Calculated properties

vdW-DF-C09 predicts that α-LiAlO2 (+1.6% axial strain in the [1-100] direction) has a calculated direct gap E_g,dir of 6.059 eV.